Computed values

At the rev-vdW-DF2 level, SiClI adsorbed on Ru/Si-terminated CsCl-type RuSi(110) (remark: this method missed its lab check) shows an energy of formation from HCl(g), SiH4(g), HI(g) and H2(g) of -2.76 eV. At the HISS level, O-vacancy defect near the interface of an amorphous HfO2 film on amorphous In3GaZn2O8 (6.4 Å into the amorphous In3GaZn2O8 from interface 1, at a site bonded to 1 Ga + 2 In + 1 Zn, Fermi level at the VBM of amorphous In3GaZn2O8, against O2 molecules) (remark: one site in one model; a lower structure may be missing; not checked against measurements) shows an E^f (q = +2) of -3.20 eV. At the optB88-vdW//rev-vdW-DF2 level, cyclo[C(CHC)CH(O)CHCCHCH] adsorbed on Ru(10-11) (remark: the same calculation in rev-vdW-DF2 missed its lab check) shows a ΔEf (vs. CH4(g), H2O(g), H2(g)) of 7.04 eV. At the rev-vdW-DF2 level, SiClN(CH3)2 adsorbed on Si-terminated ZrSi2(021) (axes c < a < b) (remark: this method missed its lab check) shows a formation energy, gas references CH4, NH3, SiH4, HCl and H2 of -0.45 eV. According to r2SCAN+rVV10//rev-vdW-DF2, BH adsorbed on Mo(110) with an F precoverage of 10.7 nm⁻² (1.12 nm² cell) (remark: the same calculation in rev-vdW-DF2 missed its lab check on clean surfaces; the layer rearranges into a higher form than its reference, and a lower one may exist; the layer has a lower arrangement that the search missed) has a ΔEf [BH3(g)/H2(g) reference] of -1.61 eV and a ΔΔE_ads vs. clean surface (positive = weaker binding) of 0.19 eV. According to RPBE//rev-vdW-DF2, SiBr(ads) on Si-terminated t-MoSi2(112) (O precoverage = 12.1 nm⁻²) (1.24 nm² cell) (remark: the same calculation in rev-vdW-DF2 missed its lab check on clean surfaces; the surface itself rearranges; the layer has a lower arrangement that the search missed; may include a further rebuilding of the surface) has a ΔEf (vs. SiH4(g), HBr(g), H2(g)) of 0.48 eV and a ΔΔE_ads vs. clean surface (positive = weaker binding) of 1.16 eV. According to RPBE//rev-vdW-DF2, AlCl2 on the Al-terminated (110) surface of Al3Ta (remark: the same calculation in rev-vdW-DF2 missed its lab check) has an energy of formation from Al(s), HCl(g) and H2(g) of -2.61 eV. According to rev-vdW-DF2, adsorbed SiH2I on NiSi(111) (mixed Ni/Si termination, 2.6 Si/nm² preadsorbed) (1.16 nm² cell) (remark: this method missed its lab check on clean surfaces) has a ΔEf (vs. SiH4(g), HI(g), H2(g)) of -1.49 eV and a ΔΔE_ads vs. clean surface (positive = weaker binding) of 0.34 eV. According to rev-vdW-DF2, Al(C2H5)(CH3) on the Al-terminated (110) surface of Al3Ti (remark: this method missed its lab check; some starts fell apart, so it may be short-lived) has an energy of formation from Al(s), CH4(g) and H2(g) of 1.18 eV. According to r2SCAN+rVV10//rev-vdW-DF2, cyclo[CH2CH2CH2CH2CH2CH] adsorbate on the Al-terminated (100) surface of RuAl (remark: the same calculation in rev-vdW-DF2 missed its lab check) has a ΔEf [CH4(g)/H2(g) reference] of 4.33 eV. At the DFT-HSE06 level, amorphous InGaZnO4 (quenching rate = 3 K/ps) with one O atom replaced by N (at an O site originally bonded to Ga at 1.85 Å, Zn at 1.97 Å, Zn at 2.14 Å, In at 2.21 Å, Fermi level at the conduction band minimum, against ½N2 and ½O2) (remark: a learned potential made the glass; not checked against measurements, and a related check on crystals missed; a single hole may be bound too weakly; one site in one model) shows a defect formation energy E^f[X^q] for q = 0 of 4.69 eV. At the DFT-HSE06 level, an O vacancy near the interface of amorphous Al2O3 on β-Ga2O3(-201) (5.4 Å into the amorphous Al2O3 from interface 2, at a site bonded to 3 Al, Fermi level at the VBM of β-Ga2O3, against O2 molecules) (remark: one site in one model; not checked against measurements) shows an E^f (q = 0) of 5.91 eV. According to DD-PBE0, nitrogen substituting for oxygen in amorphous In2O3 (at an O site originally bonded to In at 2.09 Å, In at 2.10 Å, In at 2.17 Å, Fermi level at the conduction band minimum, against ½N2 and ½O2) (remark: a learned potential made the glass; not checked against measurements, and a related check on crystals missed; a single hole may be bound too weakly; one site in one model) has a defect formation energy E^f[X^q] for q = 0 of 4.43 eV. According to HSE06 (relaxed in HSE06), the F_O defect in a-In-Ga-O (In/Ga = 1/2) (at an O site originally bonded to Ga at 1.90 Å, Ga at 1.90 Å, Ga at 1.97 Å, In at 2.54 Å, Fermi level at the conduction band minimum, against ½F2 and ½O2) (remark: a learned potential made the glass; not checked against measurements; one site in one model) has a defect formation energy E^f[X^q] for q = +1 of 0.09 eV. According to r2SCAN+rVV10//rev-vdW-DF2, Ti(NH) on the mixed nitrogen/titanium-terminated TiN (100) surface (remark: the same calculation in rev-vdW-DF2 missed its lab check) has an energy of formation from Ti(s), NH3(g) and H2(g) of 0.74 eV. According to rev-vdW-DF2, atomic H adsorbed on Si-terminated CoSi2(111) precovered with 16.1 Si per nm² (1.12 nm² cell) (remark: this method missed its lab check on clean surfaces) has a formation energy referenced to gas-phase H2 of -0.39 eV and a ΔΔE_ads vs. clean surface (positive = weaker binding) of -0.03 eV. At the optB88-vdW//rev-vdW-DF2 level, CH3CHCH on the Si-terminated (10-12) surface of NbSi2 (remark: the same calculation in rev-vdW-DF2 missed its lab check) shows a ΔEf [CH4(g)/H2(g) reference] of 1.92 eV. According to optB88-vdW//rev-vdW-DF2, c-C(CF3)CHC(CF3)OSiHO/Rh(111) (remark: the same calculation in rev-vdW-DF2 missed its lab check) has a formation energy, gas references HF, CH4, H2O, SiH4 and H2 of 5.49 eV. According to optB88-vdW//rev-vdW-DF2, CHNH on the mixed aluminum/rhodium-terminated RhAl (110) surface (remark: the same calculation in rev-vdW-DF2 missed its lab check) has a ΔEf (vs. CH4(g), NH3(g), H2(g)) of 1.28 eV. According to DD-PBE0, interstitial O in amorphous In-Ga-Zn oxide (In:Ga:Zn = 2:1:2) (at a site where it rests at charge 0 as a peroxide ion, with O bonded to Ga at 1.93 Å, In at 2.32 Å, In at 2.50 Å, and O bonded to Ga at 1.99 Å, Zn at 2.05 Å, Fermi level at the conduction band minimum, against ½O2) (remark: a learned potential made the glass; not checked against measurements, and a related check on crystals missed; a single hole may be bound too weakly; one site in one model; includes a lasting rearrangement of the glass) has a defect formation energy E^f[X^q] for q = -1 of 0.31 eV. At the optB88-vdW//rev-vdW-DF2 level, BOC(CF3)(CHC(CF3)(O)) on Cu(111) (remark: the same calculation in rev-vdW-DF2 missed its lab check) shows a formation energy, gas references BH3, H2O, CH4, HF and H2 of 8.25 eV. According to HSE06 (relaxed in HSE06), interstitial Cl in amorphous In-Zn oxide (In:Zn = 5:1) (at a site where it rests at charge -1 as a chloride ion, with Cl bonded to In at 2.57 Å, In at 2.68 Å, In at 2.95 Å, Fermi level at the conduction band minimum, against ½Cl2) (remark: a learned potential made the glass; not checked against measurements; one site in one model) has a defect formation energy E^f[X^q] for q = -1 of 0.13 eV. According to HISS, chlorine interstitial (Cl_i) in a-In-Ga-Zn-O with In:Ga:Zn = 2:3:1 (at a site where it rests at charge -1 as a chloride ion, with Cl bonded to Zn at 2.39 Å, In at 2.92 Å, Fermi level at the conduction band minimum, against ½Cl2) (remark: a learned potential made the glass; not checked against measurements; one site in one model) has a defect formation energy E^f[X^q] for q = -1 of -1.74 eV. According to RPBE//rev-vdW-DF2, Cp adsorbed on Al-terminated γ-TiAl(110) (remark: the same calculation in rev-vdW-DF2 missed its lab check) has a ΔEf [CH4(g)/H2(g) reference] of 6.55 eV.